DFT results

According to r2SCAN, a neutral antimony monovacancy (next to 4 La and 2 Y) in La₃YSb₄ (space group No. 65) (32-atom supercell, elemental reference states) has a formation energy E_f of 3.54 eV.